Computed values

With r²SCAN ΔSCF on r²SCAN+rVV10 geometries, we obtain for a C atom (in C6H19HfN3; bonded to 3 H and N; C-N 1.46 Å; one of 4 alike) of reacted Hf(NMe2)4 (split into C6H19HfN3 (with H from the slab, on Hf and O) and C2H7N (with H from the slab, with no bond to the surface)) on hydroxylated (-111) surface of monoclinic HfO2 (2.3 terminal OH/nm², 2.3 bridging OH/nm², 2.3 H2O/nm²) (surface coverage 0.76 nm⁻²) (remark: its lab check passed, but had no case like this; other products may be lower) a C 1s binding energy (referenced to the vacuum level of the adsorbate-free surface, calibrated to one measured line) of 289.91 eV.
Calculations on a C atom (bonded to 3 C and Al; one of 3 alike) of intact adsorbed Al(tBu)3 on OH-terminated α-cristobalite SiO2(101) bearing 4.9 single Si–OH groups per square nanometer (surface coverage 0.61 nm⁻²) with PBEsol ΔSCF on r²SCAN+rVV10 geometries (remark: its lab check passed, but had no case like this) yield a C 1s binding energy (referenced to the vacuum level of the adsorbate-free surface, calibrated to one measured line) of 288.75 eV.